Calculations on the N<sub>O</sub>-F<sub>i</sub> associate in baddeleyite-type HfO<sub>2</sub> with HSE06 hybrid DFT (remark: N_O–F_i can rearrange into a lower defect; shallow levels aren't counted) yield a min. stable charge state of -2 e.